Q: What does vdW-DF-cx give for a (100)-oriented CoRhV2Ge2 surface [Pmn2_1] (3.7 Å slab) (remark: doubtful: it includes the strain energy of another functional's geometry)?
A: The specific surface energy is 2.15 J/m².